La4Pb3 (space group I-43d) by SCAN -> density of states within about 0.4 eV of the Fermi level 0.523 states/eV per atom
ZnCdS₂(112̄0) surface (space group P3m1), 3.9 Å thick film by DFT (PBEsol) -> mean distance to the nearest neighbour 2.296 Å, distance between the film's outermost nuclei 2.542 Å, shortest distance between two atoms 2.243 Å
GaInSc₂N₄ (space group R3̄m), neutral V_Sc, 32-atom simulation cell, with respect to the elemental phases by r2SCAN meta-GGA (remark: doubtful) -> defect formation energy 9.4 eV
NbTa₂Ge₆(001) surface (space group C222), 20.2 Å thick film by RPBE -> work function 4.2 eV
PtFeMn(112̄0) surface (space group P3m1), 6.4 Å thick film by DFT-LDA (remark: doubtful: the differences between the cells may be largely numerical noise or rounding) -> density of states within about 0.2 eV of the Fermi level 1.519 states/eV per atom
Al₂SeS (space group P6₃mc), isolated sheet, 2 ML by HSE06@PBE (remark: doubtful) -> electron affinity 3.9 eV
Hg₃Ag₃ScZr (space group Pm) by MACE-MPA-0 (machine-learned potential) -> shear modulus (Hill average) 23.99 GPa, Young's modulus (Hill average) 64.46 GPa, highest zone-centre vibration of the computed cell 153.6 cm⁻¹, energy of mixing from ZrScHg6 and ZrScAg6 in the P-6m2 structure -26.17 meV/atom, Poisson's ratio (Hill average) 0.343, longitudinal speed of sound in a polycrystal 3.053 km/s
TaTiSi₄ (space group C2), Ga_Si (site 4 of 4), substituted fraction x = 1/20 by DFT (PBE) -> density of states within about 0.4 eV of the Fermi level 0.387 states/eV per atom